rhombohedral MoS2, Bi_Mo center, 1 out of 12 by HSE06+D3(BJ) (remark: doubtful: it includes the strain energy of another functional's geometry) -> substitution energy 6.58 eV
Y6RuSb2 (P-62m), neutral Y vacancy (12-fold site), 27-atom cell by PBEsol -> density of states within about 0.4 eV of the Fermi energy 1.005 states/eV per atom